Calculated properties

yttrium bismuth oxide (YBiO$_{3}$) (space group R$\bar{3}$), (0001) facet, film 9.8 angstroms in thickness | DFT-LDA | electron affinity (EA) 3.82 eV
As3 Ga5 N1 P1 (010) surface (space group Imm2), film 7.6 angstroms in thickness | r2SCAN meta-GGA | electron affinity (EA) 4.51 eV
Ca2In2S5 (space group P-3m1), sheet, 1 layer | HSE06+D3 | electron affinity (EA) 4.31 eV
sodium lead iridium hydride (NaPbIrH$_{6}$) (space group F$\bar{4}$3m), (110) facet, film 7.8 angstroms in thickness | optB88-vdW | electron affinity (EA) 3.00 eV
Ge1 In1 Te3 (space group P$\bar{3}$1m), freestanding sheet, layer count 4 | HSE12 | electron affinity (EA) 4.39 eV
ordered Mg$_{0.5}$Hg$_{0.5}$S (010) surface (space group Cm), film 6.2 angstroms in thickness | HSE06 hybrid DFT | electron affinity (EA) 3.70 eV
AgGeSiP3 (space group Cm), (010) surface, 7.5 Å film | WC | electron affinity (EA) 5.03 eV
Hf3SnS8 (space group P2/m), sheet, 1 layer | rev-vdW-DF2 | electron affinity (EA) 5.76 eV
SrMg2I6, sheet | r2SCAN-L | electron affinity (EA) 2.62 eV
Cs1 H2 N1, slab cut parallel to the (110) plane, ~10 Å thick, indexed on the ordered crystal's axes, outermost H replaced by Li | optB88-vdW | electron affinity (EA) 0.64 eV
double perovskite Sr$_{2}$ScNbO$_{6}$ (010) surface (space group P2$_{1}$/c), film 8.5 angstroms in thickness | r2SCAN+rVV10 | electron affinity (EA) 2.76 eV
indium selenide (InSe$_{3}$) (space group P1), freestanding sheet, layer count 2 | mTASK (remark: doubtful) | electron affinity (EA) 3.34 eV